With r2SCAN+rVV10, we obtain for C20H14N4 [P-1, triclinic] a minimum C–H interatomic distance of 1.08 Å, a minimum C–N interatomic distance of 1.31 Å and a nearest-neighbour C–C distance of 1.37 Å. Calculations on C16H20O2 [P-1, triclinic] with r2SCAN + SOC yield a bandgap (r2SCAN, SOC included) of 3.09 eV. Calculations on Sr2CaMg3Sn4 [P-4m2] with r²SCAN yield a ΔHf of -0.5 eV per atom. Calculations on FrTlMnCl4 [P2_1/m, monoclinic] with r2SCAN+U+rVV10 yield a magnetic moment of 0.0 μ_B/atom.